r²SCAN predicts that an In atom (with a share of the trapped electrons; neighbours O at 2.10, 2.17, 2.24 and 2.29 Å; nearest metal In at 2.92 Å; 1.67 Å from the defect) at an O vacancy holding one H (charge -1; as H on metal; the missing O was bonded to 3 In and 1 Ga; nearest metals In at 1.6 Å, In at 1.7 Å, In at 2.5 Å, In at 3.3 Å and In at 3.4 Å) in a-InGaZnO (In:Ga:Zn = 4:1:1) (remark: a learned potential made the glass; it may ionize in a larger cell; metals trap two of the electrons, and in HSE06 such forms are almost never as stable as charge +1) has a s-electron gain inside the atomic sphere vs. the same atom with no defect of 0.10. LAK on r2SCAN geometries predicts that an O atom (bonded to 1 In and 3 Zn; 2.80 Å from the defect) at an O vacancy holding one H (charge +1; as H on metal; the missing O was bonded to 1 In and 3 Zn; nearest metals Zn at 1.7 Å, Zn at 1.9 Å, In at 2.2 Å, Zn at 2.5 Å and Ga at 3.6 Å) in a-InGaZnO (In:Ga:Zn = 1:1:4) (remark: such values missed their lab check; a learned potential made the glass) has a ¹⁷O NMR quadrupolar coupling parameter C_Q of -1.18 MHz.